First-principles data

formula & symmetry & method & result \\
\hline
BaPd(PO4)2 & R-3 & r2SCAN & average QTAIM atomic volume of Ba 24.1 Å3; average QTAIM atomic volume of Pd 10.6 Å3; average QTAIM atomic volume of P 2.9 Å3; average QTAIM atomic volume of O 13.9 Å3 \\
Na5LaMo4O16 & I4_1/a & r2SCAN & average QTAIM atomic volume of Na 9.0 Å3; average QTAIM atomic volume of La 17.5 Å3; average QTAIM atomic volume of Mo 10.5 Å3; average QTAIM atomic volume of O 17.3 Å3 \\
Ba2RuO2Se2 & C2/m & r2SCAN & average QTAIM atomic volume of Ba 25.5 Å3; average QTAIM atomic volume of Ru 14.4 Å3; average QTAIM atomic volume of O 13.8 Å3; average QTAIM atomic volume of Se 31.4 Å3 \\
Pd8Cu2Sn & C2/m & r2SCAN & average QTAIM atomic volume of Pd 15.6 Å3; average QTAIM atomic volume of Cu 11.4 Å3; average QTAIM atomic volume of Sn 14.8 Å3 \\
MnRhGa & P6_3/mmc & r2SCAN & average QTAIM atomic volume of Mn 11.4 Å3; average QTAIM atomic volume of Rh 18.3 Å3; average QTAIM atomic volume of Ga 12.8 Å3 \\
Ca2NiIrZn & Imm2 & r2SCAN & average QTAIM atomic volume of Ca 13.9 Å3; average QTAIM atomic volume of Ni 20.4 Å3; average QTAIM atomic volume of Ir 29.8 Å3; average QTAIM atomic volume of Zn 19.3 Å3 \\
Pd2N2F3 & C2/m & r2SCAN+rVV10 & average QTAIM atomic volume of Pd 16.6 Å3; average QTAIM atomic volume of N 14.2 Å3; average QTAIM atomic volume of F 14.3 Å3 \\
Co3(P2O7)2 & P2_1/c & r2SCAN+U & average QTAIM atomic volume of Co 8.4 Å3; average QTAIM atomic volume of P 2.8 Å3; average QTAIM atomic volume of O 14.4 Å3 \\